| Formula | Symmetry | Case | Theory | Remark | Result |
|---|---|---|---|---|---|
| Sm3Ga | Pm-3m | - | r2SCAN | - | maximum phonon energy 19 meV |
| K2PdAs2 | Cmcm, orthorhombic | free carriers (electrons) | r2SCAN with spin–orbit coupling | The undoped crystal's own electrons and holes change the coefficient by 10 μV/K or more up to 10¹⁸ per cm³ at 600 K and up to 10¹⁹ at 900 K, and the second set's often at heavier doping and lower temperature too. Those values hang on the gap, and on giving electrons and holes the same relaxation time. r2SCAN usually makes a gap too narrow. HSE06 gives these bands a gap of 1.53 eV | maximum power factor per unit relaxation time (PF/τ) at 300 K 26 ×10¹⁰ W/(m K² s); maximum power factor per unit relaxation time (PF/τ) at 600 K 48 ×10¹⁰ W/(m K² s); maximum power factor per unit relaxation time (PF/τ) at 900 K 72 ×10¹⁰ W/(m K² s) |
| Sr2HoSbO6 | P21/c | - | r2SCAN | - | Sr RMS displacement per axis at 0 K 0.041 angstrom; Ho RMS displacement per axis at 0 K 0.029 angstrom; Sb RMS displacement per axis at 0 K 0.027 angstrom; O RMS displacement per axis at 0 K 0.059 angstrom |
| ZnAl2Te2Se2 | P1, triclinic | - | r2SCAN and r2SCAN+rVV10 | - | highest linear electro-optical (Pockels) coefficient 3.67 pm/V; largest EO figure of merit n³r 61.3 pm/V; maximum n³r/ε with ε along the applied field 6.65 pm/V |
| HgZnS2 | Pmc21 | - | r2SCAN | signs depend on the cell's orientation | NLO coefficient d33 38.4 pm/V; NLO coefficient d32 -21.0 pm/V; NLO coefficient d31 -13.4 pm/V |
| CaSn2Te3 | Immm | - | r2SCAN+rVV10 and r2SCAN | - | main Raman peak position 92 cm^-1; percent of the area under the Raman spectrum due to the strongest band 49; differential Raman cross section per unit volume of the strongest line 49000 ×10⁻⁹ per cm per sr; summed Raman efficiency ΣS_i (all peaks) 99000 ×10⁻⁹ per cm per sr; average electronic contribution to the dielectric constant 21.18 |
| BaCaMgSb2 | Cmc21, orthorhombic | - | r2SCAN+rVV10 | - | highest phonon frequency ω_max 281 cm^-1; highest zone-center longitudinal optical phonon frequency 272 cm^-1; average phonon frequency ⟨ω⟩ 131 cm^-1; Θ_D from the first moment of the phonon DOS 250 K; widest gap in the phonon density of states 12 cm^-1; zero-point energy correction 24.3 meV atom⁻¹ |
| wurtz-kesterite Ag2FeSiS4 | - | at a temperature of 300 K | r2SCAN | - | frequency below which phonons contribute 50% of κ_L 23 cm^-1; frequency below which phonons contribute 90% of κ_L 116 cm^-1 |
| ordered HgTe0.25Se0.5S0.25 | I-42m, tetragonal | free carriers (electrons) | r2SCAN with spin–orbit coupling | The undoped crystal's own electrons and holes change the coefficient by 10 μV/K or more up to 10¹⁸ per cm³ at 300 K, up to 10¹⁹ at 600 K and up to 10¹⁹ at 900 K, and the second set's often at heavier doping and lower temperature too. Those values hang on the gap, and on giving electrons and holes the same relaxation time. r2SCAN usually makes a gap too narrow. HSE06 gives these bands a gap of 0.03 eV | absolute Seebeck coefficient S(T = 600 K) at doping level N = 1e+18 cm⁻³ -58 μV/K; absolute Seebeck coefficient S(T = 600 K) at doping level N = 1e+19 cm⁻³ -83 μV/K; absolute Seebeck coefficient S(T = 600 K) at doping level N = 1e+20 cm⁻³ -45 μV/K |
| alpha-potassium bifluoride | I4/mcm, tetragonal | - | r2SCAN | - | K RMS displacement per axis at 0 K 0.062 angstrom; H RMS displacement per axis at 0 K 0.126 angstrom; F RMS displacement per axis at 0 K 0.076 angstrom |
| L12 TiIr3 | Pm-3m | - | r2SCAN | - | T_c using a Morel–Anderson pseudopotential μ* of 0.10 1.2 K; T_c using a Morel–Anderson pseudopotential μ* of 0.16 0.21 K |
| La(CN2)Cl | P21/m, monoclinic | at a temperature of 600 K | r2SCAN | - | lattice contribution to the thermal conductivity 1.9 W/m-K; isotope-pure lattice thermal conductivity (LTC) 1.9 W/m-K; lattice thermal conductivity κ_L for 100 nm grains 1.7 W/m-K; lattice contribution to the thermal diffusivity 0.86 mm²/s; C_V 2.24 MJ/(m³ K); heat-capacity-weighted relative anharmonic linewidth (% of phonon frequency) 5.4 |
| zinc-blende CdTe | F-43m | - | r2SCAN+rVV10 and r2SCAN | - | Fröhlich polaron constant α of conduction electrons 0.293; polaronic binding energy of a conduction electron 6.1 meV; polaron-renormalized electron effective mass 0.095 mₑ; α_h 0.716; hole polaron binding energy 15 meV; hole polaron effective mass 0.69 mₑ |
| ordered Ga0.875Al0.125As | F-43m, cubic | - | r2SCAN | - | Ga RMS displacement per axis at 298 K 0.092 angstrom; Al RMS displacement per axis at 298 K 0.090 angstrom; As RMS displacement per axis at 298 K 0.085 angstrom |
| Na6MnO4 | P63mc, hexagonal | at a temperature of 300 K | r2SCAN+U | - | a-axis lattice thermal conductivity of a single 100 nm grain 1.6 W/m-K; κ_L along b in a single 100 nm grain 1.6 W/m-K; lattice contribution to the thermal conductivity along c within one grain of size 100 nm 1.8 W/m-K |
| Ti2ZnC MAX phase | - | - | r2SCAN | - | Ti c-axis RMS displacement at 298 K 0.067 angstrom; 298 K rms displacement ⟨u_⊥c²⟩^(1/2) of titanium atoms 0.060 angstrom; Zn c-axis RMS displacement at 298 K 0.077 angstrom; 298 K rms displacement ⟨u_⊥c²⟩^(1/2) of zinc atoms 0.157 angstrom; C c-axis RMS displacement at 298 K 0.077 angstrom; 298 K rms displacement ⟨u_⊥c²⟩^(1/2) of carbon atoms 0.062 angstrom |